Calculated properties

| crystal | space group | system | method | result |
|---|---|---|---|---|
| ZrGaMg2 | I4/mmm | - | DFT (PBEsol) | formation energy per atom -0.11 eV atom⁻¹ |
| KVCl6 | F-43m | -1% uniaxial deformation along [111] | HSE06 hybrid DFT | calculated VBM–CBM gap 1.98 eV |
| BaSrRhSi | R3m | - | DFT-LDA | density of states within about 0.2 eV of the Fermi energy 0.900 states/eV per atom |
| Ca2GeF8 | C2/m | - | HSE06 hybrid DFT | calculated VBM–CBM gap 7.88 eV |
| Zr3S2SeTe3 | R3 | - | r²SCAN+D3(BJ) | ρ_calc 5.394 g/cm3; ⟨d_NN⟩ 2.685 Å; unit cell dimension a 6.662 Å; mean distance between the zirconium site and the 6 closest atoms 2.756 Å |
| AgAuI4 | C2/m | - | rev-vdW-DF2 | formation energy per atom -0.34 eV atom⁻¹ |
| K2TiN2 | P-3m1 | biaxial ε_∥ = -1.2%, (0001) plane | r2SCAN meta-GGA | unit cell dimension a 3.137 Å; lattice constant c 10.61 Å; ρ_calc 2.829 g/cm3; ⟨d_NN⟩ 2.296 Å; shortest center-to-vertex distance in the K coordination polyhedron 2.584 Å; longest center-to-vertex distance in the K coordination polyhedron 2.584 Å |
| alpha-GeSe | Pnma | -1.5% uniaxial strain along [010] | TM | electron band mass 0.26 m₀ |
| FeRh3Ni3 | I4mm | - | SCAN+rVV10 | net magnetic moment μ 0.89 μ_B/atom |
| InGaSb2 | P3m1 | - | DFT (PBEsol) | Voigt–Reuss–Hill shear modulus 23.77 GPa; Young's modulus (Voigt–Reuss–Hill average) 60.82 GPa; elastic constant C11 79.09 GPa; elastic constant C12 31.94 GPa; elastic constant C13 23.64 GPa; elastic constant C33 97.70 GPa |
| AgCu2Bi4 | R-3m | - | PET-OMat-S (machine-learned potential) | volume per atom 25.3 Å³/atom |
| Sn2TaZrO6 | R3m | - | HSE06 hybrid DFT | density of states within about 0.2 eV of the Fermi energy 0.407 states/eV per atom |